r2SCAN on r2SCAN+rVV10 geometries gives the reaction Al-O + H2 → Al-H + H-O of one molecule with one Al-O bond in amorphous Zr2Al2O7 (lowest found in a search over such bonds) (remark: the same calculation in r2SCAN+rVV10 missed its lab check on reaction energies; a learned potential made the glass; the search is unsure in glasses with a metal) a reaction energy relative to the gas-phase molecule and the pristine glass (negative = exothermic) of 0.89 eV.
RPBE//rev-vdW-DF2 predicts that the reaction Al(CH2CHCH2)(N(CH3)2)* → Al(N(CH3)2)* + CH2CHCH2* on Al-terminated Ni2Al3(10-11) (remark: this method puts whole depositions too far uphill) has a ΔE<sub>r</sub> (each adsorbed species calculated separately) of 0.10 eV.
r2SCAN+rVV10//rev-vdW-DF2 predicts that dissociation of adsorbed cyclo[CH(O)CHCHCH<sub>2</sub>CHCH] into cyclo[CH(O)CHCHCHCHCH]* and H* on Ir(100) (remark: not checked against measurements) has a ΔE<sub>r</sub> (each adsorbed species calculated separately) of -0.42 eV.
rev-vdW-DF2 gives the reaction CH3OH* → CH2OH* + H* on Ru(0001) precovered with 1.3 hfac per nm² (1.59 nm² cell, hfac: hexafluoroacetylacetonate) (remark: not checked against measurements) a ΔE<sub>r</sub> (each adsorbed species calculated separately) of -0.17 eV.
optB88-vdW//rev-vdW-DF2 predicts that the SiH<sub>2</sub>I<sub>2</sub>* → SiH<sub>2</sub>I* + I* step on Ni/Si-terminated NiSi(111) carrying 1.9 preadsorbed acetylacetonate (acac) ligands per nm² (1.54 nm² cell, acac: acetylacetonate) (remark: not checked against measurements) has a ΔE<sub>r</sub> (each adsorbed species calculated separately) of -1.17 eV.
HSE06-D3(BJ)//r2SCAN+rVV10 gives the reaction OH* + H2O2 → OOH* + H2O (surface group's replacement) on hydroxylated hexagonal La2O3(0001), with 10.0 OH per nm² (1.20 nm² cell) (remark: not checked against measurements; the product isn't quite the equation's) an overall reaction energy, from separated reactants to separated products of -0.34 eV, a reaction energy to the adsorbed product state, referenced to the separated reactants, before desorption of -0.75 eV and an E<sub>des</sub> of the gaseous product of 0.41 eV.
rev-vdW-DF2 gives the loss of one H atom from adsorbed CHCCH to the Al/Ru-terminated RuAl(110) surface, leaving CHCC* and H* (remark: not checked against measurements) a ΔE<sub>r</sub> (each adsorbed species calculated separately) of -0.28 eV.
rev-vdW-DF2 gives the reaction CH3F* → CH3* + F* on Rh(100) (remark: not checked against measurements) a ΔE<sub>r</sub> (each adsorbed species calculated separately) of -0.75 eV.
rev-vdW-DF2//r2SCAN+rVV10 gives the etch step (*Si)2SiCl2 + Br(g) → (*Si)SiBrCl2 + *Si• (Br• breaking the Si-Si back bond; once the site has reacted with 1 Cl2) on Si(100)-(2×1), with one Cl on each dimer atom (1.18 nm² cell) (remark: not checked against measurements; includes the strain of a crowded layer; the path was followed in a higher electronic state; without the halogen atom's spin-orbit coupling) an energy of reaction, separated reactants to product of -1.76 eV.
rev-vdW-DF2 predicts that the reaction Hf(HN(CH3)2)(N(CH3)2)3N* → Hf(N(CH3)2)3N* + HN(CH3)2* on Hf/N-terminated HfN(100) (remark: this method puts whole depositions too far uphill) has a ΔE<sub>r</sub> (each adsorbed species calculated separately) of -0.34 eV.
RPBE//rev-vdW-DF2 gives the reaction Si3H8* → SiH3SiHSiH3* + H* on Si-terminated Mo3Si(110) precovered with 3.0 CO per nm² (1.35 nm² cell) (remark: not checked against measurements; it may split as it lands; an adsorbate has partly split) a ΔE<sub>r</sub> (each adsorbed species calculated separately) of -0.34 eV.
RPBE//r2SCAN+rVV10 predicts that the etch step SF4(g) → 2 F (each on 1 In) + SF2 (on 1 P) (SF4 breaking its S-F bond) on bare InP(110) (1.47 nm² cell) (remark: not checked against measurements) has an energy of reaction, separated reactants to product of -0.81 eV.
r2SCAN+rVV10//rev-vdW-DF2 gives the elementary step CH<sub>3</sub>CH<sub>2</sub>CH* + * → CH<sub>3</sub>CH<sub>2</sub>C* + H* on Mo<sub>5</sub>Si<sub>3</sub>(110) with Si termination (remark: not checked against measurements) a ΔE<sub>r</sub> (each adsorbed species calculated separately) of -0.37 eV.
r2SCAN+rVV10 gives the etch step (*N)2(*NH)Si(NH2) + HF(g) + NH3(g) → (*N)2SiF(NH2)···*NH2 + NH3(g) (HF adding across the Si-N back bond (to *NH), with NH3 as the proton's relay) on a-Si<sub>3</sub>N<sub>4</sub> with 4.3 NH<sub>2</sub>/nm² and 4.3 NH/nm² (Si site (starting bonds N 1.71, N 1.71, N 1.81, N 1.85 Å), cell area 1.16 nm²) (remark: not checked against measurements; its edge-sharing tetrahedra may be unusually reactive; one patch of a glass that a learned potential made; one site of one small amorphous model; other bonds change too; the surface is metastable, as it has a lower form) an energy of the separated products relative to the separated reactants of -2.92 eV, an E(adsorbed products) − E(separated reactants) of -3.60 eV and a desorption energy of the gas-phase product of 0.68 eV.
r2SCAN+rVV10 gives the reaction SbH2* → SbH* + H* (decomposition of an adsorbed fragment; the group's H moves to a surface Ge atom that is bonded to its site, and its Sb atom bonds to a surface Ge atom that is bonded to its site) at neighbouring atoms of two dimers in one row (Ge-SbH2 and Ge-H) on otherwise bare Ge(001)-(2×1) (2.56 nm² surface cell) (remark: not checked against measurements; a state with two lone dangling bonds may have a lower, spin-polarized form) a reaction energy of -0.34 eV.
RPBE//rev-vdW-DF2 predicts that the surface reaction SiH<sub>2</sub>I<sub>2</sub>* → SiHI<sub>2</sub>* + H* over PtSi(011), Si-terminated, axes b < a < c, with a preadsorbed F density of 5.1 per nm² (surface cell area 1.58 nm²) (remark: not checked against measurements; it may split as it lands) has a ΔE<sub>r</sub> (each adsorbed species calculated separately) of 0.58 eV.